Computed values

1. In2(O2)F6 in Fmmm: r2SCAN+rVV10 shifted to the HSE06 gap onset of direct absorption at 1 per μm 7.44 eV, computed onset above band gap 3.21 eV, onset of direct absorption at 10 per μm 7.59 eV, direct absorption at 589 nm 0.00 per μm, efficiency of an ideal solar cell 0.5 μm thick by direct absorption 0.0 %
2. monoclinic AgIn5S8 in #5: r2SCAN+rVV10 energy above hull 64 meV/atom, cohesive energy 3.60 eV/atom, density 4.42 g/cm³; vs experiment: Ag0.5In2.5S4 (alloy, spinel, Fd-3m): density 4.92 g/cm³ (X-ray density)
3. tetragonal KNaNdNbO5 in #129: r2SCAN hole mass (in the ab plane) 1.2 m_e
4. monoclinic Sc3Hf2NbN6 in #12: r2SCAN states at Fermi level with spin-orbit coupling 0.32 per eV per atom, cohesive energy with spin-orbit coupling 6.91 eV/atom